Calculated properties

A-La2O3, H_i–N_O complex, charge +1, spin 1/2, on the O site with 6 La at a mean 2.73 Å, about C1 symmetry, nucleus: La with 6 O at 2.32 to 2.76 Å and 1 N at 2.80 Å, 2.8 Å from the atom with the most spin
functional: PBEsol on HSE06 geometries
remark: this charge is never the stable one; another electronic state than HSE06's; the isotropic part lacks core polarization
isotropic HFCC for lanthanum-139: -1.68 MHz
anisotropic ¹³⁹La hyperfine coupling constant b (A∥ = a + 2b): 22.7 MHz

monoclinic HfO2 (P21/c), La on Hf's site next to Y on Hf's site, charge -1, spin 1/2, about C1 symmetry, nucleus: La with 7 O at 2.24 to 2.44 Å, part of the defect, 2.3 Å from the atom with the most spin
functional: PBEsol on HSE06 geometries
remark: this charge is never the stable one; the isotropic part lacks core polarization
isotropic HFCC for lanthanum-139: 126 MHz
anisotropic ¹³⁹La hyperfine coupling constant b (A∥ = a + 2b): 59.9 MHz

α-Al2O3 (R-3c), La on Al's site next to Zr on Al's site, charge 0, spin 1/2, about C3 symmetry, nucleus: La with 9 O at 2.15 to 2.95 Å, part of the defect, 3.04 Å from the atom with the most spin
functional: DFT-HSE06
remark: hardly checked against measurements for such a metal; the isotropic part lacks core polarization
isotropic HFCC for lanthanum-139: 2.65 MHz
anisotropic ¹³⁹La hyperfine coupling constant b (A∥ = a + 2b): 3.85 MHz

zircon-type ZrSiO4, La_Zr, charge 0, spin 1/2, about C1 symmetry, nucleus: La with 8 O at 2.32 to 2.48 Å, part of the defect, 4.87 Å from the atom with the most spin
functional: DD-PBE0 on HSE06 geometries
remark: the defect's images may have set the spin's place; the isotropic part lacks core polarization
isotropic HFCC for lanthanum-139: 11.9 MHz
anisotropic ¹³⁹La hyperfine coupling constant b (A∥ = a + 2b): 7.10 MHz

monoclinic ZrO2, Ta_Zr–La_Zr complex, charge +1, spin 1/2, about C1 symmetry, nucleus: La with 7 O at 2.24 to 2.46 Å, part of the defect, 4.42 Å from the atom with the most spin
functional: DFT-HSE06
remark: hardly checked against measurements for such a metal; a lower, rearranged state exists; the isotropic part lacks core polarization
isotropic HFCC for lanthanum-139: 85.1 MHz
anisotropic ¹³⁹La hyperfine coupling constant b (A∥ = a + 2b): 28.3 MHz